Within r²SCAN, tetragonal ZnCaSr (space group P4/mmm) is found to have a unscreened plasma energy of free electrons of 4.01 eV, a lowest plasmon of 9.38 eV, a plasmonic quality −ε1/ε2 at 633 nm of 1.4, a sunlight absorbed by an opaque piece of 31 %, a daylight through a 10 nm film of 55 % and a width of hyperbolic range of 0.00 eV.
Within r²SCAN, rhombohedral LaB2C (space group R-3m) is found to have a unscreened plasma energy of free electrons of 3.63 eV, a least unscreened plasma energy over polarisations of 2.69 eV, a lowest plasmon of 15.65 eV, a sunlight absorbed by an opaque piece of 57 %, a daylight through a 10 nm film of 38 % and a width of hyperbolic range of 0.00 eV.